With PET-MAD corrected by r²SCAN+rVV10, by classical dynamics, we obtain for β-silver(I) telluride (element: Ag, temperature: 600, vacancies: 0) a log Ag tracer diffusivity (or upper bound) in the defect-free crystal at 600 K of -4.72 log₁₀ of cm²/s, a base-10 logarithm of the silver ion conductivity (or its upper limit) in the pristine crystal at 600 K from molecular dynamics using a DFT-corrected interatomic potential of 0.36 S/cm and an Ag diffusion activation energy E_a (pristine crystal, MD with a DFT-corrected MLIP) of 0.11 eV.